Simulation summary

[LDA] Zn4S3Se [No. 156]: volume = 19.4 Å³/atom
[PBEsol] Mg3CdZn2O6 [Cm]: volume = 12.5 Å³/atom